First-principles data

crystal, case, method, remark, result
a-In–Ga–Zn–O with cation ratio In:Ga:Zn = 2:1:1, "Zn atom (bonded to 4 O at 1.89 to 2.04 Å) (the higher in coupling of 2 such), defect-free, quenched sample 7", r2SCAN with semicore states, "such values missed their lab check; a learned potential made the glass; the sign means little, as η is near 1", C_Q(⁶⁷Zn) -15.9 MHz
low-density a-InGaZnO₄ (ρ = 5.24 g/cm³), "Zn atom (bonded to 4 O at 1.93 to 2.07 Å), defect-free, quenched sample 3", r2SCAN with semicore states, such values missed their lab check; a learned potential made the glass, C_Q(⁶⁷Zn) 20.5 MHz
amorphous oxide of Ga and Zn in the atomic ratio 1:5, "Zn atom (bonded to 3 O; 3.66 Å from the defect) at an O vacancy holding one H (charge +1; as H on metal; the missing O was bonded to 4 Zn; nearest metals Zn at 1.8 Å, Zn at 1.9 Å, Zn at 1.9 Å, Zn at 2.7 Å and Ga at 3.8 Å)", DFT-r2SCAN, such values missed their lab check; a learned potential made the glass, C_Q(⁶⁷Zn) 59.2 MHz; ηQ 0.26
a-In–Ga–Zn–O with cation ratio In:Ga:Zn = 2:1:2, "Zn atom (bonded to 4 O; 3.12 Å from the defect) at interstitial H (charge -1; as H on metal; nearest metals In at 1.8 Å, Zn at 1.8 Å, In at 3.0 Å, Zn at 3.1 Å and Zn at 3.2 Å)", HSE06 on r2SCAN geometries, such values missed their lab check; a learned potential made the glass; usually not the lowest form at this charge, C_Q(⁶⁷Zn) 25.8 MHz
a-In–Ga–Zn–O with cation ratio In:Ga:Zn = 1:1:4, "Zn atom (bonded to 4 O; 3.60 Å from the defect) at an O vacancy holding one H (charge -1; as H on metal; the missing O was bonded to 4 Zn; nearest metals Zn at 1.1 Å, Zn at 1.6 Å, Zn at 2.2 Å, Zn at 3.2 Å and Zn at 3.3 Å)", DFT-r2SCAN, "such values missed their lab check; a learned potential made the glass; metals trap two of the electrons, and in HSE06 such forms are almost never as stable as charge +1; includes a lasting rearrangement of the glass; the sign means little, as η is near 1", C_Q(⁶⁷Zn) 27.7 MHz; ηQ 0.95
amorphous Ga-Zn oxide (Ga:Zn = 5:1), "Zn atom (bonded to 4 O at 1.88 to 2.01 Å), defect-free, quenched sample 1", DFT-r2SCAN, "such values missed their lab check; a learned potential made the glass; the sign means little, as η is near 1", C_Q(⁶⁷Zn) -29.5 MHz; ηQ 0.90
amorphous oxide of In and Zn in the atomic ratio 1:3, "Zn atom (bonded to 4 O; 3.18 Å from the defect) at an O vacancy holding two H (charge +2; as one H on metal and a hydroxyl; the missing O was bonded to 1 In and 3 Zn; nearest metals Zn at 2.0 Å, Zn at 2.3 Å, Zn at 2.4 Å, In at 2.4 Å and Zn at 3.2 Å)", DFT-r2SCAN, such values missed their lab check; a learned potential made the glass, C_Q(⁶⁷Zn) 21.8 MHz; ηQ 0.79
amorphous oxide of In and Zn in the atomic ratio 1:5, "Zn atom (bonded to 5 O at 2.02 to 2.28 Å), defect-free, quenched sample 2", DFT-r2SCAN, such values missed their lab check; a learned potential made the glass, C_Q(⁶⁷Zn) 16.9 MHz; ηQ 0.68